First-principles data

amorphous Si₃N₄ (4.3 NH₂ and 4.3 NH per nm²) relative to amorphous SiO₂ (4.1 OH per nm²), initial uptake of trichloro(cyclopentadienyl)hafnium with no inhibitor, partial pressure of the precursor: 10 Pa
functional: transition-state theory on ωB97M-V//r²SCAN+rVV10 (no better than guessing on published processes)
remark: r2SCAN+rVV10 missed its lab check on sticking probabilities; first steps on ideal surfaces, not a film's selectivity; one patch of a glass that a learned potential made; the slab has a lower form; this approach missed its lab check on selectivity; uptake on SiO2 may be too low
log10 of the uptake rate ratio of Si₃N₄ to SiO₂ at 150 °C: 1.9
log10 of the uptake rate ratio of Si₃N₄ to SiO₂ at 250 °C: 1.9
log10 of the uptake rate ratio of Si₃N₄ to SiO₂ at 350 °C: 1.4